B1 Pt2 in #194, (0001) in-plane biaxial strain of +1.5% | HISS+SOC | calculated Eg: 0.0 eV
Cu1 In1 Pd1 Ti1 in #216 | HISS+SOC | calculated Eg: 0.0 eV
Ca3 S1 Si1 in #74 | HISS | calculated Eg: 1.2 eV
Ca1 O3 Pd1 in #148 | DFT-r2SCAN | calculated Eg: 1.6 eV